Simulation summary

When Cl₂SSr₂ (space group P-3m1) is calculated with rVV10 (remark: doubtful: it relaxed to a cell whose proportions differ from the given one's by over 8%), the energy of formation is -2.55 eV/atom.

We ran PBEsol on ordered Mg₀.₂₅Cd₀.₇₅S (space group R3m) (-1.5% equibiaxial strain in (10-10)) and found that its lowest optical phonon at the zone centre (negative if imaginary) is 31.91 cm⁻¹.